According to LDA, a neutral Sn monovacancy in alpha-SnO (P4/nmm) (under -0.75% of biaxial strain in the (001) plane, 32-atom cell) has an average DOS within approximately ±0.4 eV of the Fermi level of 0.118 states/eV per atom.
At the LDA level, TaNbS<sub>2</sub>F<sub>4</sub> (P4/mmm) shows an average DOS within approximately ±0.4 eV of the Fermi level of 0.447 states/eV per atom.
According to PBEsol, a Zn atom occupying a Co lattice site (6-fold site) in Hf<sub>4</sub>Co<sub>7</sub>Ge<sub>6</sub> (Im-3m) (1 in 14) has an average DOS within approximately ±0.4 eV of the Fermi level of 0.528 states/eV per atom.
According to PBE+D3(BJ), a neutral Ta-on-Mo antisite defect (next to 6 Te) in TaMo<sub>3</sub>S<sub>6</sub>Te<sub>2</sub> (P-6m2) (36-atom cell) (remark: doubtful) has an average DOS within approximately ±0.4 eV of the Fermi level of 0.312 states/eV per atom.
At the LDA level, a neutral Te interstitial in WTaSe<sub>3</sub>Te (P3m1) (24-atom cell) shows an average DOS within approximately ±0.4 eV of the Fermi level of 0.297 states/eV per atom.
At the LDA level, an I atom occupying a Se lattice site (next to 3 Mo) in SnMoSe<sub>4</sub> (P-6m2) (1 in 16) shows an average DOS within approximately ±0.4 eV of the Fermi level of 0.365 states/eV per atom.
According to PBE, Sn<sub>2</sub>Si<sub>4</sub>C<sub>3</sub>Ge<sub>3</sub> (Cm) has an average DOS within approximately ±0.4 eV of the Fermi level of 0.218 states/eV per atom.
According to PBE, a Ge atom occupying an In lattice site in InGaBi<sub>2</sub> (R-3m) (1 in 7) has an average DOS within approximately ±0.4 eV of the Fermi level of 0.589 states/eV per atom.
According to LDA, Sb substituting for W in HfWO4 (Cmmm) (under -1% of biaxial strain in the (001) plane ({001} on the underlying tetragonal axes), 25% Sb) (remark: doubtful) has an average DOS within approximately ±0.4 eV of the Fermi level of 0.435 states/eV per atom.
According to PBEsol, a neutral N vacancy in Zr3CN2 (P-3m1) (24-atom cell) has an average DOS within approximately ±0.4 eV of the Fermi level of 0.302 states/eV per atom.
According to r2SCAN+D3(BJ), a P atom occupying a S lattice site (site 2 of 8) in Ta<sub>2</sub>WMoS<sub>8</sub> (P1) (1 in 16) has an average DOS within approximately ±0.4 eV of the Fermi level of 0.408 states/eV per atom.
According to SCAN, B2 YZn (remark: doubtful) has an average DOS within approximately ±0.4 eV of the Fermi level of 0.784 states/eV per atom.
According to rev-vdW-DF2, a neutral Te-on-Nb antisite defect (next to 3 Se and 3 Te) in Nb<sub>2</sub>W<sub>2</sub>Se<sub>5</sub>Te<sub>3</sub> (P3m1) (36-atom cell) has an average DOS within approximately ±0.4 eV of the Fermi level of 0.362 states/eV per atom.
At the SCAN level, RuIrO<sub>4</sub> (P-42<sub>1</sub>m) shows an average DOS within approximately ±0.4 eV of the Fermi level of 0.453 states/eV per atom.
According to LDA, a Sn atom occupying a Ga lattice site (site 2 of 4) in Ca<sub>3</sub>Ga<sub>8</sub> (C2/m) (1 in 24) has an average DOS within approximately ±0.4 eV of the Fermi level of 0.320 states/eV per atom.
At the PBE level, a neutral N monovacancy in WN (P3m1) (under +1% of biaxial strain in the (0001) plane, 36-atom cell) shows an average DOS within approximately ±0.4 eV of the Fermi level of 0.461 states/eV per atom.
According to r²SCAN, fluorite-type AuIn<sub>2</sub> has an average DOS within approximately ±0.4 eV of the Fermi level of 0.307 states/eV per atom.
According to r²SCAN, a Br atom occupying a Se lattice site (site 1 of 2) in Sn<sub>4</sub>S<sub>3</sub>Se<sub>2</sub>Te<sub>3</sub> (Pm) (1 in 4) has an average DOS within approximately ±0.4 eV of the Fermi level of 0.220 states/eV per atom.
At the LDA level, a Ni atom occupying a Rh lattice site in C16 Zr<sub>2</sub>Rh (1 in 8) shows an average DOS within approximately ±0.4 eV of the Fermi level of 1.259 states/eV per atom.
According to PBE, orthorhombic Co<sub>2</sub>P (remark: doubtful) has an average DOS within approximately ±0.4 eV of the Fermi level of 0.923 states/eV per atom.
At the PBE level, Mn substituting for Co in CoNi3Si4 (R3) (1 in 4) shows an average DOS within approximately ±0.4 eV of the Fermi level of 0.347 states/eV per atom.
At the PBEsol level, ScHf2ZrN (Cmcm) (remark: doubtful: the average over energy may be far from the value at the Fermi level itself, and can even change the other way) shows an average DOS within approximately ±0.4 eV of the Fermi level of 0.674 states/eV per atom.
According to r2SCAN+rVV10, LaRuSi (P4/nmm) has an average DOS within approximately ±0.4 eV of the Fermi level of 0.654 states/eV per atom.
At the PBEsol level, a (11-20)-oriented surface of NiAs-type ZrTe (3.7 Å film) shows an average DOS within approximately ±0.4 eV of the Fermi level of 1.261 states/eV per atom.